Simulation summary

- HgCdS2 (Cm): PET-OMat-S (machine-learned potential) wavenumber of the lowest-lying optical phonon at the Brillouin zone centre (negative if imaginary) 26.07 1/cm